Calculated properties

Ca2MgCu3Ga4 [P-4m2] / r2SCAN / spectral reflectance R(λ) at 450 nm: 48 % / spectral reflectance R(λ) at 550 nm: 77 % / spectral reflectance R(λ) at 633 nm: 77 % / spectral reflectance R(λ) at 650 nm: 76 %
TiTa2W8 [C2/m] / r2SCAN / Fermi-level density of states: 0.49 per eV per atom